Simulation summary

[r²SCAN] Ga3AlPAs3 (R3m), -2.4% biaxial strain in the (11-20) plane: lowest optical phonon at the zone centre (negative if imaginary) = 52.14 cm⁻¹
[optB88-vdW] AgCu2Al (Pmm2, no. 25): density of states within about 0.2 eV of the Fermi level = 0.268 states/eV per atom, mean Fermi velocity = 10.91 10⁵ m/s
[r2SCAN+rVV10] AgCd2AlTe4 (I-42m, no. 121), pressurized to 1.5 GPa: volume = 31.4 Å³ per atom
[PBEsol] RbKH2Cl4 (I422): transverse speed of sound in a polycrystal = 1.816 km/s, elastic Debye temperature = 207.7 K